Calculated properties

Task: estimate the HSE06 hybrid DFT result for AgBi2AsS2 in I-4m2 (at 1 GPa) (remark: without LO-TO splitting).
Answer: highest-frequency Γ mode without LO–TO splitting 235 cm-1

Q: What does HSEsol+SOC give for ZrAuInSn in Pmmm?
A: The N(E) within ~0.2 eV of EF is 0.361 states/eV per atom and the mean Fermi speed is 6.568 10⁵ m/s.

Task: estimate the HSE03 result for CoAlSi in P2_1/m (at 3 GPa).
Answer: average volume per atom 13.0 Å³/atom

Task: estimate the HISS result for Pd2CuSn4 in R-3m (at 4 GPa).
Answer: N(E) within ~0.2 eV of EF 0.259 states/eV per atom

Q: What does DFT (PBEsol) give for SrGa2Ge2O8 in P-3?
A: The bulk modulus B0 is 87 GPa.

Task: estimate the PET-MAD-S 1.6 (machine-learned potential) result for TaMoNb4W6 in I4/mmm.
Answer: formation enthalpy -0.02 eV atom⁻¹

Q: What does r2SCAN meta-GGA give for MgZnCdS3 in P1 (remark: without LO-TO splitting)?
A: The highest-frequency Γ mode without LO–TO splitting is 354 cm-1.

Task: estimate the AM05 result for Sr4CaTe5 in I4/mmm (remark: doubtful: it includes the strain energy of another functional's geometry).
Answer: formation enthalpy -1.67 eV atom⁻¹

Task: estimate the DFT (PBEsol) result for Cu2ZnSiSSe3 in Cm (-0.8% biaxial strain in the (001) plane) (remark: without LO-TO splitting).
Answer: highest-frequency Γ mode without LO–TO splitting 452 cm-1

Task: estimate the DFT (PBEsol) result for LuInV2O8 in I-4.
Answer: average volume per atom 11.0 Å³/atom

Task: estimate the HSE06 hybrid DFT result for Ag2Al2SeS3 in C2.
Answer: average volume per atom 22.2 Å³/atom

Q: What does PET-OMAD-S (machine-learned potential) give for CaInP in P3m1?
A: The bulk modulus B0 is 39 GPa.